Calculated properties

compound  symmetry  case  theory  remark  result
CdBiS2Cl  C2/m, #12  neutral Bi vacancy, 30-atom cell  DFT-LDA  doubtful: the moment doesn't fit the electron count, so bands are partly filled on this k-mesh  net spin magnetisation per cell 2.839 μB; maximum site-projected spin moment 0.876 μB
ZrVO4  P2/c, #13  neutral interstitial Cu atom, 24-atom cell  N12  -  net spin magnetisation per cell 5 μB; maximum site-projected spin moment 1.416 μB
t-ZrO2  -  Ni replacing Zr, 1 in 8  PBEsol+SOC  -  net spin magnetisation per cell 3.927 μB; maximum site-projected spin moment 1.955 μB; max. abs. orbital moment on a single atom 0.115 μB
ferroelectric LiTaO3  -  Ca replacing Li, 1 in 8  r2SCAN meta-GGA  doubtful  net spin magnetisation per cell 0.214 μB; maximum site-projected spin moment 0.048 μB
HfVCo4  F-43m, #216  neutral Co vacancy, 24-atom cell  DFT (PBEsol)  doubtful  net spin magnetisation per cell 0.001 μB; maximum site-projected spin moment 0.000 μB; spin polarisation in the vicinity of the Fermi level -1.59 %
HfPt2S3Se3  -  N replacing S (site 2 of 3) in a sheet, 1 in 9  TM  -  net spin magnetisation per cell 1 μB; maximum site-projected spin moment 0.519 μB
CsLaPbF6  P3, #143  neutral interstitial Li atom, 27-atom cell  r²SCAN+rVV10  -  net spin magnetisation per cell 1 μB; maximum site-projected spin moment 0.125 μB
melilite-type Sr2MnGe2O7  -  neutral O vacancy (site 3 of 3), 48-atom cell  DFT (PBEsol)  -  net spin magnetisation per cell 20 μB; maximum site-projected spin moment 4.071 μB
LaAg3Sb2  P-3m1, #164  neutral La on the Ag site (6-fold site), 36-atom cell  AM05  doubtful  net spin magnetisation per cell 0.014 μB; maximum site-projected spin moment 0.001 μB
alpha-NiMoO4  C2/m  N substituting for O (site 3 of 5), 6.25% N  PBEsol+U  -  net spin magnetisation per cell 7 μB; maximum site-projected spin moment 1.683 μB
IrNi5  P-62m, #189  neutral Ni on the Ir site, 36-atom cell  r2SCAN meta-GGA  doubtful  net spin magnetisation per cell 28.1 μB
chalcopyrite CuBSe2  -  Te replacing Cu, 1 in 10  r2SCAN meta-GGA  -  net spin magnetisation per cell 1 μB; maximum site-projected spin moment 0.300 μB
SrCa2PbTe4  P2/m, #10  Bi replacing Te (next to 3 Ca, 1 Pb and 2 Sr), 1 in 16  r²SCAN+rVV10  -  net spin magnetisation per cell 1 μB; maximum site-projected spin moment 0.429 μB
Si2SSe3  Cm  Cl substituting for Se (site 3 of 3), 1 in 18  r²SCAN+D3(BJ)  -  net spin magnetisation per cell 1 μB; maximum site-projected spin moment 0.145 μB
orthorhombic CuGeO3  -  Zn replacing Ge, 1 in 8  DFT-LDA  not the ground state; doubtful: the moment doesn't fit the electron count, so bands are partly filled on this k-mesh  net spin magnetisation per cell 3.728 μB; maximum site-projected spin moment 0.594 μB
Ba3Sc2Cu2O5S2  I4/mmm  Cd substituting for Cu, 1 in 4  SCAN+rVV10  -  net spin magnetisation per cell 0.999 μB; maximum site-projected spin moment 0.199 μB
RbCrSnSe4  Pm, #6  In replacing Sn, 1 in 4  TM  -  net spin magnetisation per cell 11.04 μB; maximum site-projected spin moment 2.945 μB
Ba3TiFe2O9  P-3m1, #164  Zn replacing Fe (site 3 of 3), 1 in 4  HSEsol  -  net spin magnetisation per cell 8 μB; maximum site-projected spin moment 2.702 μB
SrTlSCl  R3m, #160  neutral Cl vacancy, 28-atom cell  HSEsol  -  net spin magnetisation per cell 1 μB; maximum site-projected spin moment 0.026 μB
Be3CdZn2Te6  P3m1, #156  Cl replacing Te (site 2 of 6), 1 in 24  DFT (PBEsol)  doubtful: the moment doesn't fit the electron count, so bands are partly filled on this k-mesh  net spin magnetisation per cell 0.556 μB; maximum site-projected spin moment 0.046 μB
Ruddlesden-Popper Sr2TiO4  -  Mn replacing Ti, 1 in 5  DFT (PBEsol)  -  net spin magnetisation per cell 3 μB
cubic CaSiO3 perovskite  Pm-3m  Fe substituting for Ca, 1 in 8  HSE06 hybrid DFT  -  net spin magnetisation per cell 4 μB; maximum site-projected spin moment 3.733 μB
MgCd2S3  P3m1, #156  Bi replacing S (site 1 of 6), 1 in 18  PBEsol+D3  -  net spin magnetisation per cell 0.999 μB; maximum site-projected spin moment 0.242 μB
MgZn2Se3  I-4m2  Cu substituting for Mg, 11.1% Cu  r²SCAN+rVV10  -  net spin magnetisation per cell 1 μB; maximum site-projected spin moment 0.324 μB